DFT results

a shorted capacitor of wurtzite Al0.86B0.14N (0001) between N-ended VN(111) electrodes, 8 cation planes thick, ordered alloy with zigzag chains of the rarer cation, rock-salt VN strained to fit the film, single domain | r2SCAN+rVV10 (remark: not checked against measurements; an electrode reconstructed; an interface reacted; sensitive to spin) | electric displacement field at the center of the film: 137.4 μC/cm2
wurtzite-phase GaN (0001) layer between two grounded N-terminated VN (111) contacts, single-domain slab with 8 cation planes, VN in the NaCl structure strained to fit it, atomically abrupt interfaces | r2SCAN+rVV10 (remark: not checked against measurements; an electrode reconstructed; sensitive to spin) | electric displacement field at the center of the film: 135.5 μC/cm2